Simulation summary

formula	symmetry	theory	highest phonon frequency ω_max [cm⁻¹]	centroid of the phonon DOS [cm⁻¹]	first-moment Debye temperature [K]	width of the largest phonon bandgap [cm⁻¹]	ZPE [meV/atom]	specific heat cv at 298 K [kJ/(kg K)]
N2 Si1 Zr4	Cmcm	DFT-r2SCAN	534	279	535	48	51.8	0.350